Computed values

tetragonal ordered GaAs$_{0.25}$Sb$_{0.75}$ in P-4m2 by DFT (r2SCAN) (remark: doubtful: two programs disagree under PBEsol) -> average volume per atom 27.3 Å^3/atom
Ga3SbNAs3 in Pmm2, on the lattice of Ga3AlNAs3 by HISS -> DOS within ~0.2 eV of E$_{F}$ 0.308 states/eV per atom
cubic LaAg in Pm-3m, in the unit cell of LaIn by optB88-vdW (remark: without LO-TO splitting) -> ω$_{max}$(Γ) 77 1/cm
hexagonal CaSiTeO$_{6}$ in P-6c2, uniaxial [0001] strain of +1.5% by DFT (PBEsol) (remark: without LO-TO splitting) -> ω$_{max}$(Γ) 799 1/cm
PdAuIn2 in P-3m1, +3% biaxial strain in the (0001) plane, other dimensions held by HSE12 -> DOS within ~0.2 eV of E$_{F}$ 0.341 states/eV per atom, average Fermi velocity 11.05 10⁵ m/s, E$_{strained}$ − E$_{unstrained}$ 20.31 meV atom⁻¹, average in-plane stress (σ$_{xx}$ + σ$_{yy}$)/2 (tensile > 0) 4.795 GPa
rhombohedral YZnAsS in R-3m by r2SCAN+D3(BJ) -> electron effective mass m* 0.15 m0
trigonal Hg$_{4}$Zn$_{2}$S$_{3}$Se$_{3}$ in P3m1, -1.5% biaxial strain parallel to (0001) by hybrid DFT (HSE06) -> average volume per atom 25.1 Å^3/atom
Co2RuSi2 in I4/mmm by r2SCAN+rVV10 -> calculated band gap 0.00 eV